DFT results

Formula	System	Functional	Remark	Reaction energy of the ligand uptake step [eV]
m-ZrO₂(1̄11) fluorinated to 18.0 F per nm²	reaction ZrH2* + F* + SiH4(g) → ZrH3* + SiH3F(g) at a top Zr atom (originally bonded to 6 F; already out on the surface, 6.4 Å from its lattice site), in a rebuilt form of the surface, 1.33 nm² cell	r²SCAN+rVV10	not checked against measurements; includes a rearrangement of the surface; the surface has many rebuilt forms, and lower ones may exist; the surface is metastable, as it has a lower form	0.64